Calculated properties

Q: What does r²SCAN give for the yttrium bismuth oxide Y3BiO7 (space group #63)?
A: The shear modulus is 82.9 GPa, the Young's modulus is 212 GPa, the Poisson ratio is 0.28, the density is 6.42 g/cm³, the hydrostatic bulk modulus is 157 GPa and the universal anisotropy index is 0.04.

Q: What does r²SCAN shifted to the HSE06 gap give for the barium samarium niobium oxide Ba2SmNbO6 (space group #225)?
A: The onset of direct absorption at 10 per μm is 5.42 eV, the direct absorption at 589 nm is 0.00 per μm and the efficiency of an ideal solar cell 0.5 μm thick by direct absorption is 0.0 %.

Task: estimate the r²SCAN+rVV10 result for ordered NaSr0.5Ca0.5Cl3 (space group #146).
Answer: electron effective mass 0.44 electron masses

Q: What does r²SCAN give for the Ca-Rh-Pd-Sn compound CaRhPdSn2 (space group #129)?
A: The permittivity at 633 nm (ε1) is -8.9 and the permittivity at 633 nm (ε2) is 16.

Task: estimate the r²SCAN result for the lead neodymium aluminum oxide Pb2NdAl3O8 (space group #224).
Answer: electrons per atom (filled shells, Al 3p) 0.7, band centre from the valence band top (filled shells, Al 3p) -3.20 eV, electrons per atom (filled shells, O 2p) 5.1 and band centre from the valence band top (filled shells, O 2p) -2.06 eV

Q: What does r²SCAN give for the hafnium rhodium palladium boride Hf2Rh4Pd2B (space group #139)?
A: The formation energy is -0.87 eV per atom.

Q: What does r²SCAN give for the iridium aluminum silicide IrAlSi (space group #38)?
A: The permittivity at 633 nm (ε1) is 6.4 and the permittivity at 633 nm (ε2) is 16.

Q: What does HSE give for MnSe3O9 (space group #9)?
A: The calculated least direct gap is 3.24 eV.

Task: estimate the r²SCAN result for the calcium yttrium platinum silicide CaYPt4Si4 (space group #99).
Answer: shear modulus 35.1 GPa, Young's modulus 97.9 GPa, Poisson ratio 0.39, density 9.82 g/cm³, hydrostatic bulk modulus 150 GPa and universal anisotropy index 5.4

Task: estimate the r²SCAN result for the Ca-La-Ir compound Ca2La3Ir2 (space group #12).
Answer: electrons per atom (filled shells, La 5d) 2.3, band centre from the Fermi level (filled shells, La 5d) -1.95 eV, electrons per atom (filled shells, La 4f) 0.2, band centre from the Fermi level (filled shells, La 4f) -2.02 eV, electrons per atom (filled shells, Ir 5d) 8.2 and band centre from the Fermi level (filled shells, Ir 5d) -2.46 eV

Task: estimate the r²SCAN+rVV10 result for the strontium aluminum antimonide Sr3AlSb3 (space group #64).
Answer: bulk over shear modulus 1.82, longitudinal sound speed 3.83 km/s, transverse sound speed 2.16 km/s, mean sound speed 2.40 km/s, Debye temperature 220 K and minimum lattice thermal conductivity 0.43 W/(m K)

Task: estimate the r²SCAN+SOC result for K2CuTaSe4 (space group Fddd).
Answer: valence spin splitting 0.00 meV, valence spin splitting coefficient α 0.00 eV Å, conduction spin splitting 0.00 meV and conduction spin splitting coefficient α 0.00 eV Å

Q: What does r²SCAN give for the Ca-Pt-Cu compound Ca3PtCu (space group #59)?
A: The elastic constant (C44) is 0.8 GPa, the elastic constant (C55) is 23.7 GPa and the elastic constant (C66) is 30.9 GPa.

Q: What does r²SCAN give for ordered Ca2Mg0.5Zn0.5 (space group #123)?
A: The volume is 32.7 Å³ per atom.

Task: estimate the r²SCAN shifted to the HSE06 gap result for the sodium cerium neptunium nitride Na2CeNpN4 (space group #10).
Answer: calculated onset above band gap 0.26 eV, onset of direct absorption at 10 per μm 2.98 eV, direct absorption at 589 nm 0.00 per μm and efficiency of an ideal solar cell 0.5 μm thick by direct absorption 12.5 %

Q: What does HSE give for CdIn2Se2S2 (space group #5)?
A: The calculated band gap is 2.12 eV.
In the lab, CdIn2Se2S2 (phase not stated) shows a band gap of 1.95 eV (298 K).